First-principles data

- ordered Sr0.5Ca0.5CuSb [No. 164], uniaxial strain ∥ [0001]: +2%: WC (remark: doubtful) mean density of states in a window of roughly ±0.2 eV centred on EF 0.090 states/eV per atom
- ZrMoSeSTe2 [No. 156], constrained to the WMoSeSTe2 lattice: rev-vdW-DF2 mean density of states in a window of roughly ±0.2 eV centred on EF 0.599 states/eV per atom
- Ti6IrAu [No. 200], +3% strain along [001], no Poisson relaxation: DFT-PBEsol mean density of states in a window of roughly ±0.2 eV centred on EF 1.267 states/eV per atom, total energy per atom referenced to zero strain 8.908 meV/atom, uniaxial stress (tension positive) 7.071 GPa
- TaMo [No. 221]: AM05 mean density of states in a window of roughly ±0.2 eV centred on EF 0.592 states/eV per atom, average vF 7.976 10⁵ m/s
- Hf3Zr2CN4 [No. 71], biaxial ε∥ = +1.2%, (001) plane: vdW-DF-C09 mean density of states in a window of roughly ±0.2 eV centred on EF 0.289 states/eV per atom
- ordered Hf0.8Ti0.2B [No. 71], constrained to the Hf4TiC5 lattice: DFT-PBEsol mean density of states in a window of roughly ±0.2 eV centred on EF 0.488 states/eV per atom
- Zr2Ge2PI [P4mm]: DFT-PBE (remark: doubtful) mean density of states in a window of roughly ±0.2 eV centred on EF 0.217 states/eV per atom
- Ta3Ti2C5 [No. 12], uniaxial strain ∥ [010]: +0.75%: DFT (r2SCAN) mean density of states in a window of roughly ±0.2 eV centred on EF 0.286 states/eV per atom, total energy per atom referenced to zero strain 1.122 meV/atom, uniaxial stress (tension positive) 4.667 GPa
- Mg2InSbO2 [No. 139], under 4 GPa pressure: WC mean density of states in a window of roughly ±0.2 eV centred on EF 0.178 states/eV per atom
- TaRu [No. 123], Cmmm starting structure: DFT (r2SCAN) mean density of states in a window of roughly ±0.2 eV centred on EF 0.919 states/eV per atom, average vF 5.214 10⁵ m/s, total-energy difference E − E_P4/mmm 1.83 meV/atom
- WReSe4 [No. 187]: PBE+D3(BJ) mean density of states in a window of roughly ±0.2 eV centred on EF 0.547 states/eV per atom, degree of spin polarisation around EF 10.45 %, largest local spin magnetic moment μ_spin 0.321 Bohr magnetons
- HfZr2Se6 [No. 139]: DFT-PBE (remark: doubtful) mean density of states in a window of roughly ±0.2 eV centred on EF 0.351 states/eV per atom
- Li2Ca4HgCd [R-3m]: PBE+D3 mean density of states in a window of roughly ±0.2 eV centred on EF 0.943 states/eV per atom
- PtNiGe2 [P21/m], +1% biaxial strain in the (001) plane: DFT-PBE mean density of states in a window of roughly ±0.2 eV centred on EF 0.372 states/eV per atom, total energy per atom referenced to zero strain 1.821 meV/atom, average in-plane stress (σxx + σyy)/2 (tensile > 0) 1.980 GPa
- hcp iridium, +2% biaxial strain parallel to (0001), zero out-of-plane strain: DFT-PBEsol mean density of states in a window of roughly ±0.2 eV centred on EF 1.272 states/eV per atom, total energy per atom referenced to zero strain 28.96 meV/atom, average in-plane stress (σxx + σyy)/2 (tensile > 0) 15.64 GPa
- 4H-Cu [P63/mmc]: DFT-PBE (remark: doubtful) mean density of states in a window of roughly ±0.2 eV centred on EF 0.311 states/eV per atom
- C15 CaIr2: DFT-PBE mean density of states in a window of roughly ±0.2 eV centred on EF 0.998 states/eV per atom
- SnZrWSe6 [No. 156]: rev-vdW-DF2 mean density of states in a window of roughly ±0.2 eV centred on EF 0.237 states/eV per atom
- Co2GeSi2 [No. 139]: DFT (r2SCAN) mean density of states in a window of roughly ±0.2 eV centred on EF 0.627 states/eV per atom
- Pd4SiGe3 [Pm], on the lattice of Ni4SiGe3: DFT (LDA) mean density of states in a window of roughly ±0.2 eV centred on EF 0.234 states/eV per atom
- ordered PdGe0.5Si0.5 [No. 31], biaxial ε∥ = +1.5%, (001) plane: DFT (r2SCAN) mean density of states in a window of roughly ±0.2 eV centred on EF 0.228 states/eV per atom, total energy per atom referenced to zero strain 4.116 meV/atom, average in-plane stress (σxx + σyy)/2 (tensile > 0) 2.926 GPa
- HgZn2Se3 [Immm], at 7.5 GPa: DFT-PBEsol mean density of states in a window of roughly ±0.2 eV centred on EF 0.343 states/eV per atom
- GeSi3C3Sn [No. 156], under 4.5 GPa pressure: DFT (LDA) mean density of states in a window of roughly ±0.2 eV centred on EF 0.232 states/eV per atom
- Ti3Nb2C2N3 [Imm2], -0.75% biaxial strain in the (001) plane: DFT (LDA) mean density of states in a window of roughly ±0.2 eV centred on EF 0.409 states/eV per atom
- titanium aluminide (TiAl) [No. 129], uniaxial strain ∥ [110]: +2%: DFT (LDA) mean density of states in a window of roughly ±0.2 eV centred on EF 0.951 states/eV per atom
- TiWCSi [No. 160]: AM05 mean density of states in a window of roughly ±0.2 eV centred on EF 0.739 states/eV per atom, average vF 3.724 10⁵ m/s
- PbGe7 [No. 156]: DFT-PBEsol mean density of states in a window of roughly ±0.2 eV centred on EF 0.146 states/eV per atom
- ZrTi2VSi4 [No. 25], under 4 GPa pressure: DFT-PBEsol mean density of states in a window of roughly ±0.2 eV centred on EF 0.555 states/eV per atom
- PtCoNi2Ge2Si2 [No. 6]: rSCAN mean density of states in a window of roughly ±0.2 eV centred on EF 0.275 states/eV per atom
- Na2BaNBr [No. 123]: DFT-PBEsol mean density of states in a window of roughly ±0.2 eV centred on EF 0.325 states/eV per atom, Hill-averaged shear modulus GH 21.07 GPa, VRH-averaged elastic modulus E 51.31 GPa, C11 58.77 GPa, C12 19.03 GPa, C13 11.50 GPa
- Ti3VC2N2 [No. 160], biaxial ε∥ = -4.5%, (0001) plane: DFT (r2SCAN) mean density of states in a window of roughly ±0.2 eV centred on EF 0.388 states/eV per atom, total energy per atom referenced to zero strain 81.28 meV/atom, average in-plane stress (σxx + σyy)/2 (tensile > 0) -31.64 GPa
- NbSSe, sheet, -1% biaxial strain in its plane: GFN1-xTB (tight binding) mean density of states in a window of roughly ±0.2 eV centred on EF 1.513 states/eV per atom, total energy per atom referenced to zero strain 1.079 meV/atom, mean normal membrane stress (tension positive) -0.714 N/m